First-principles data

2H-aluminium nitride, Ge–vacancy defect pair (Ge_Al–V_Al), charge 0, spin 1, about C1 symmetry, nucleus: Al with 4 N at 1.87 to 1.90 Å, 3.17 Å from the atom with the most spin
functional: HSE06
remark: the isotropic part lacks core polarization
isotropic ²⁷Al hyperfine coupling a: -14.1 MHz
axial ²⁷Al hyperfine coupling b (A∥ = a + 2b): 0.48 MHz

alpha-Al2O3 [R-3c], Ga on Al's site next to Zn on Al's site, charge +1, spin 1, about C1 symmetry, nucleus: Al with 6 O at 1.83 to 1.99 Å, 1.89 Å from the atom with the most spin
functional: HSE06
remark: HSE06, which gave the structure, may spread the hole too far; the isotropic part lacks core polarization
isotropic ²⁷Al hyperfine coupling a: -11.6 MHz
axial ²⁷Al hyperfine coupling b (A∥ = a + 2b): 0.60 MHz